Computed values

When Al$_2$ZnSr$_2$ (C2/m, No. 12) is calculated with r2SCAN, the ρλ along the worst axis is 37.4 ×10⁻¹⁶ Ω m². When Zr3Pd4Bi4 (Pm) is calculated with r2SCAN, the ρλ along the worst axis is 107 ×10⁻¹⁶ Ω m². When AlRh$_6$Fe (C2/m, No. 12) is calculated with r2SCAN, the ρλ along the worst axis is 21.4 ×10⁻¹⁶ Ω m². We ran r2SCAN+rVV10 on Bi$_2$SnAu$_3$ (Cmcm, No. 63) and found that its ρλ along the worst axis is 14.9 ×10⁻¹⁶ Ω m². When Gd$_2$CI (P6$_3$/mmc, No. 194) is calculated with r2SCAN, the ρλ along the worst axis is 124 ×10⁻¹⁶ Ω m² and the transport spin polarization is 39 %. We ran r2SCAN on GaFe$_5$Ta$_2$B$_2$ (P4/mbm, No. 127) and found that its ρλ along the worst axis is 44.2 ×10⁻¹⁶ Ω m² and its transport spin polarization is 24 %. When Sn$_5$Ni$_5$NbTi$_4$ (R3m, No. 160) is calculated with r2SCAN, the ρλ along the worst axis is 109 ×10⁻¹⁶ Ω m². We ran r2SCAN on Al$_2$Ga$_3$V$_4$ (C2/m, No. 12) and found that its ρλ along the worst axis is 92.6 ×10⁻¹⁶ Ω m². When Ir$_2$Ni$_4$Ca (I4/mmm, No. 139) is calculated with r2SCAN, the ρλ along the worst axis is 16.8 ×10⁻¹⁶ Ω m². When TaTi$_5$C$_4$ (C2/m, No. 12) is calculated with r2SCAN, the ρλ along the worst axis is 42.3 ×10⁻¹⁶ Ω m². We ran r2SCAN on Ga$_3$IrEu$_2$ (P6$_3$/mmc, No. 194) and found that its ρλ along the worst axis is 27.9 ×10⁻¹⁶ Ω m². When In$_3$Ho$_5$ (P6$_3$/mcm, No. 193) is calculated with r2SCAN, the ρλ along the worst axis is 33.1 ×10⁻¹⁶ Ω m².